| Compound | Symmetry | Case | Functional | Remark | Result | measured |
|---|---|---|---|---|---|---|
| Ni6Ge2P | P-62m | under 6 GPa | DFT (r2SCAN) | - | near-Fermi-level density of states (DOS, window half-width ≈ 0.2 eV) 0.210 states/eV per atom | - |
| tantalum carbide (TaC) | P-62m | at the lattice parameters of TaN | r2SCAN+SOC | - | near-Fermi-level density of states (DOS, window half-width ≈ 0.2 eV) 0.553 states/eV per atom | - |
| Ti5Al2C3 MAX phase | - | - | optB88-vdW | doubtful: it includes the strain energy of another functional's geometry | ΔEf -0.84 eV atom⁻¹ | - |
| Fe3CoPt2 | P3m1 | - | EAM (force field) | without LO-TO splitting | highest optical phonon frequency at Γ 291 cm⁻¹ | - |
| MoS2 | - | sheet, +1.5% biaxial strain in its plane | hybrid DFT (HSE06) | - | computed minimum direct band gap 2.179 eV | - |
| double perovskite barium yttrium tantalate | Fm-3m | -2% [110] uniaxial strain | DFT (PBE) | - | static dielectric constant ε0 59.2 | unstrained Ba2YTaO6 (Fm-3m): static permittivity 37.3 (ceramic, microwave frequency) |
| GaTaCl8 | P2 | - | PBE+D3(BJ) | doubtful | electron effective mass m* 4.16 m_0 | - |
| ScGa4Al3N8 | Pm | ε = -3% along [100], all other strain components zero | DFT (r2SCAN) | - | directionally averaged hole effective mass (harmonic mean) 0.730 m_0; E_strained − E_unstrained 11.32 meV atom⁻¹; σ (uniaxial, tension positive) -10.42 GPa | - |
| TlMnPO4 | P21/c | - | DFT (r2SCAN) | - | maximum local spin moment 4.540 μB | - |
| wurtzite cadmium telluride | P63mc | - | PBE+D3 | - | lowest ω_opt(Γ) (< 0 if imaginary) 14.45 cm⁻¹ | - |
| Y3NTe3 | P-62m | - | DFT (r2SCAN) | - | electron effective mass m* 0.27 m_0 | - |
| Sb2SSeTe | - | atomically thin sheet, in-plane strain: +4.5%, biaxial | MACE-MPA-0 (machine-learned potential) | - | lowest ω_opt(Γ) (< 0 if imaginary) -38.99 cm⁻¹ | - |
| ordered Mn3Sn0.5Ge0.5 | P4/mmm | +0.5% [100] uniaxial strain | SevenNet-l3i5 (machine-learned potential) | not the ground state | V/N 13.6 Å³ per atom | - |
| TaNb5N6 | Pmm2 | -1% [100] uniaxial strain | DFT (PBE) | - | a 2.924 Å; unit cell dimension b 8.653 Å; unit-cell edge length c 5.130 Å; theoretical density 9.332 g/cm³; mean nearest-neighbour (NN) spacing 2.224 Å; minimum distance from Ta to its nearest neighbors 2.222 Å | - |
| NaHF2 | R-3m | - | DFT (PBEsol) | without LO-TO splitting | highest optical phonon frequency at Γ 1710 cm⁻¹ | highest zone-centre phonon 1500 cm⁻¹ (A2u, HF2 asymmetric stretch, broad band, vibrational and neutron spectroscopy) |
| MnFeCo6 | P4/mmm | - | DFT (PBEsol) | - | a 3.469 Å; unit-cell edge length c 6.918 Å | - |